Calculated properties

According to rSCAN, NaLiTaNbO6 (R3) (remark: doubtful: it includes the strain energy of another functional's geometry) has a mixing energy relative to NaLiNb$_{2}$O$_{6}$ and NaLiTa$_{2}$O$_{6}$ in the R3 structure of 2.452 meV atom⁻¹.